Simulation summary

r2SCAN+rVV10 gives La5Sb4Te in Immm a bulk modulus of 58 GPa.

r2SCAN with independent particles and HSE06's gap gives Cd2Zn2TeSe3 in C2, No. 5 a spread of the onset of absorption between polarisations of 0.07 eV, an electronic permittivity by independent particles of 6.50, a limiting solar efficiency of a film 500 nm thick of 24.9 % and an absorption coefficient at 589 nm of 3.53 per μm.

r²SCAN predicts that a (101)-oriented Cd5OS4 surface in I-4m2, No. 119 has a surface energy of 0.56 J/m2.

Boltzmann equation in r2SCAN+rVV10 gives Cd4TeS3 in R3m, No. 160 a share of the lattice thermal conductivity that is tunnelling between modes at 300 K by the Boltzmann equation in r2SCAN of 3.00 %, a ratio of the best direction's lattice thermal conductivity to the worst's at 300 K by the Boltzmann equation in r2SCAN of 1.58, a lattice thermal conductivity in its worst direction at 300 K by the Boltzmann equation in r2SCAN of 2.70 W/(m K), a mean width of the phonons, as a share of their frequency, at 300 K by the Boltzmann equation in r2SCAN of 1.80 % and a mean lattice thermal conductivity in r2SCAN with dispersion forces at 300 K of 3.7 W/(m K).

HSE06 predicts that MgCdZn2Se4 in I-42m, No. 121 has a calculated band gap of 2.43 eV.

r²SCAN gives a (2-1-13)-oriented Chevrel-phase Mo3Se4 surface a surface energy of 0.40 J/m2.

r2SCAN, from the Fermi surface gives LiMg3Cu8 in R3m a mean plasma frequency of 5.68 eV.

GGA-PBEsol predicts that BeSiSb2 in I-42d, No. 122 (temperature: 300) has a lattice thermal conductivity in its best direction at 300 K by the Boltzmann equation in PBEsol of 68.76 W/(m K), a mean lattice thermal conductivity with one isotope of each element at 300 K by the Boltzmann equation in PBEsol of 74.34 W/(m K), a share of the heat-carrying phonons' scattering that is by four-phonon collisions at 300 K by the Boltzmann equation in PBEsol of 20.5 %, a free path beyond which half of the heat is carried at 300 K by the Boltzmann equation in PBEsol of 363.9 nm, a lattice thermal conductivity along a at 300 K by the Boltzmann equation in PBEsol of 68.76 W/(m K) and a lattice thermal conductivity along b at 300 K by the Boltzmann equation in PBEsol of 68.76 W/(m K).

HSE06 predicts that In3VO6 in Ia-3 has a calculated least direct gap of 2.22 eV and a calculated band gap with spin-orbit coupling of 2.19 eV.

r2SCAN with the gap of HSE06, with independent particles gives Y2Mo3O12 in Pba2, No. 32 a film's extinction coefficient k at 193 nm of 1.24 and a film's refractive index n at 193 nm of 2.49.

r2SCAN+rVV10 gives MgSb4Se7 in C2/m, No. 12 a net moment of 0.00 μB/atom.

HSE06 predicts that PtSnSe in P213 has a least vertical distance from the electrons' band to the next, near its edge, in HSE06, up to 5 eV of 0.00 eV.

r2SCAN+rVV10 predicts that Bi2O2Se in I4/mmm has a bulk modulus of 91 GPa.

r²SCAN predicts that Cu3PSe4 in Pmn2_1, No. 31 has a shear modulus of 31 GPa and a Young's modulus of 82 GPa.

GGA-PBEsol gives Pr4N3 in R-3m, No. 166 a density of 7.06 g/cm³, an energy above competing phases of -3 meV/atom and a states at Fermi level of 0.39 per eV per atom.

r²SCAN predicts that Sr2GaTaO6 in I4/m, No. 87 has a lowest optical vibration at Γ of 19 cm⁻¹ and a highest vibration at Γ, without the longitudinal shift of 854 cm⁻¹.